Calculated properties

HSE06 hybrid DFT gives SrHfAu2 in P4/mmm, #123 (in the SrHfPd2 lattice) (remark: doubtful) an average v_F of 5.522 10⁵ m/s.